{"compound": "gaseous GaMe(NH3)", "system": "name: ammine(methyl)gallium", "method": "binary-encounter-Bethe (BEB) theory on Hartree-Fock orbitals with an ωB97M-V threshold", "remark": "not checked against measurements", "total ionisation cross section σ_ion for 8 eV electrons [Å²]": 0.382, "total ionisation cross section σ_ion for 10 eV electrons [Å²]": 1.13, "total ionisation cross section σ_ion for 12 eV electrons [Å²]": 1.80, "total ionisation cross section σ_ion for 15 eV electrons [Å²]": 2.94, "total ionisation cross section σ_ion for 20 eV electrons [Å²]": 5.00, "total ionisation cross section σ_ion for 30 eV electrons [Å²]": 7.74}
{"compound": "one Bi atom on defect-free freestanding single-layer 1H-MoS2", "system": "at the transition state for passing through", "method": "r2SCAN+rVV10", "atom–sheet distance, measured from the sheet's mid-plane [angstrom]": 1.16, "QTAIM charge of Bi [e]": 0.87, "Bi magnetic moment (Hirshfeld) [Bohr magnetons]": 0.13, "M_tot [Bohr magnetons]": 1, "shortest Bi-S distance [angstrom]": 2.42, "shortest Bi-Mo distance [angstrom]": 2.67}
{"compound": "gaseous MoF2Cl", "system": "name: chlorodifluoromolybdenum", "method": "ωB97M-V//ωB97X-D3(BJ)", "Mo 4d character of the orbital vacated on vertical ionization [%]": 78, "F 2p character of the orbital vacated on vertical ionization [%]": 18, "r_rms of the orbital vacated on vertical ionisation [angstrom]": 1.2}
{"compound": "single Mn adatom on free-standing graphene containing a reconstructed V2(555-777) divacancy", "system": "where it lands", "method": "r2SCAN+rVV10", "QTAIM charge of Mn [e]": 0.67, "Mn magnetic moment (Hirshfeld) [Bohr magnetons]": 5.59, "M_tot [Bohr magnetons]": 5.99, "shortest Mn-C distance [angstrom]": 2.33}
{"compound": "4H-SiC", "system": "point defect B_Si, 4H polytype, hexagonal (h) Si site, charge -1, no free-carrier scattering, 1e20 defects/cm³", "method": "PBEsol (partly with r2SCAN force constants) + T-matrix and Boltzmann transport", "remark": "the same calculation in r2SCAN missed its lab check on dopants that give free carriers; the defect's scattering is probably a little low", "average phonon-defect scattering rate at 2 THz due to force-constant changes only [ns⁻¹]": 0.0090, "average phonon-defect scattering rate at 3 THz due to force-constant changes only [ns⁻¹]": 0.051, "average phonon-defect scattering rate at 4 THz due to force-constant changes only [ns⁻¹]": 0.19, "average phonon-defect scattering rate at 6 THz due to force-constant changes only [ns⁻¹]": 1.3, "average phonon-defect scattering rate at 8 THz due to force-constant changes only [ns⁻¹]": 7.8, "average phonon-defect scattering rate at 12 THz due to force-constant changes only [ns⁻¹]": 26}
{"compound": "amorphous 4:1:1 indium-gallium-zinc oxide", "system": "O atom (bonded to 3 In at 2.04 to 2.11 Å), defect-free, quenched sample 4", "method": "HSE06 on r2SCAN geometries", "remark": "such values missed their lab check; a learned potential made the glass", "nuclear quadrupole coupling constant C_Q of ¹⁷O [MHz]": 6.36}
{"compound": "P42/nmc Hf0.5Zr0.5O2 containing 12.5 cation% Gd, 6.25 cation% Ge and compensating vacancies on 3.12% of O sites", "system": "stress-free, one quasi-random Hf13Zr13Gd4Ge2O62 cell", "method": "r2SCAN+rVV10", "remark": "this method missed its lab check", "total energy relative to the ferroelectric orthorhombic phase (Pca21) [meV per formula unit]": -40.9}
{"compound": "scission of chemisorbed Ni(NO) into adsorbed Ni and adsorbed NO on Si-terminated NiSi2(111)", "method": "harmonic transition-state theory on RPBE//rev-vdW-DF2", "log₁₀ of the forward rate constant kf (s⁻¹) at 200 °C": 3.3, "log₁₀ of the forward rate constant kf (s⁻¹) at 300 °C": 4.7, "log₁₀ of the forward rate constant kf (s⁻¹) at 400 °C": 5.6}
{"compound": "gaseous InO2", "system": "name: indium dioxide", "method": "B2GP-PLYP-D3(BJ)//ωB97X-D3(BJ)", "remark": "not checked against measurements; a ground state's spin is unsure", "adiabatic ionization energy [eV]": 9.75}
{"compound": "amorphous 2:3:1 indium-gallium-zinc oxide", "system": "Ga atom (neighbours O at 1.80, 1.85, 1.89 and 1.89 Å; nearest metal Ga at 2.91 Å; 2.92 Å from the defect) at interstitial H (charge +1; as a hydroxyl; nearest metals Ga at 2.6 Å, Zn at 2.6 Å, Ga at 2.6 Å, Ga at 2.9 Å and Ga at 3.3 Å)", "method": "HSE06 on r2SCAN geometries", "remark": "such values missed their lab check; a learned potential made the glass; the sign means little, as η is near 1", "⁷¹Ga quadrupolar coupling constant C_Q [MHz]": -14.5, "EFG asymmetry parameter η": 0.96}
{"compound": "a-SiO2 with an OH site density of 4.1 sites/nm²", "system": "reaction [C2H2N3]* + Hf(NMe2)4 → NMe2* + [C2H2N3]Hf(NMe2)3 (Hf(NMe2)4 = tetrakis(dimethylamido)hafnium) at a full inhibitor layer of 1,2,4-triazole (bound by triazole + OH* → C2H2N3* + H2O; 3.4 per nm²), 1.45 nm² cell", "method": "r2SCAN+rVV10", "remark": "not checked against measurements; one patch of a glass that a learned potential made; the slab has a lower form", "reaction energy from the separated reactants to the adsorbed products [eV]": -1.76, "ΔEr for non-interacting reactants going to non-interacting products [eV]": -0.79}
{"compound": "gaseous TaF5", "system": "name: tantalum pentafluoride", "method": "CCSD(T)//ωB97X-D3(BJ)", "remark": "not checked against measurements", "vertical IP [eV]": 15.39, "adiabatic ionization energy [eV]": 13.42, "vertical electron affinity (VEA) [eV]": 0.30, "EA (adiabatic) [eV]": 1.16, "vertical electron detachment energy of the anion [eV]": 2.50}
{"compound": "CH3NH* → CH2NH* + H* on the Si-terminated (10-11) surface of hexagonal MoSi2", "method": "r2SCAN+rVV10//rev-vdW-DF2", "remark": "not checked against measurements", "reaction energy at infinite separation of the adsorbed species [eV]": 0.13}
{"compound": "a free-standing (111) film of 8 cation layers cut from monoclinic (P21/c) Hf0.5Zr0.5O2", "system": "Hf and Zr in alternate planes, with 4 H2O taken up on each face per 49 Å² cell", "method": "LDA on r2SCAN+rVV10 geometries", "remark": "not checked against measurements; sensitive to the arrangement of H", "abs(E_vac(top face) − E_vac(bottom face)) [eV]": 0.13}
{"compound": "non-crystalline In2O3", "system": "In atom (bonded to 5 O at 2.08 to 2.23 Å) (the higher in coupling of 2 such), defect-free, quenched sample 4", "method": "LAK on r2SCAN geometries", "remark": "such values missed their lab check, which had only other elements; a learned potential made the glass", "¹¹⁵In NMR quadrupolar coupling parameter C_Q [MHz]": 68}
{"compound": "isolated system of one neutral helium atom and one neutral ruthenium atom", "system": "lowest electronic state found, head-on collision, by centre-of-mass energy", "method": "scalar-relativistic r2SCAN", "remark": "not checked against measurements", "distance of closest approach r0 at E = 1 eV [angstrom]": 1.712, "distance of closest approach r0 at E = 3 eV [angstrom]": 1.344, "distance of closest approach r0 at E = 10 eV [angstrom]": 1.089, "distance of closest approach r0 at E = 30 eV [angstrom]": 0.864, "distance of closest approach r0 at E = 100 eV [angstrom]": 0.626, "distance of closest approach r0 at E = 300 eV [angstrom]": 0.4414}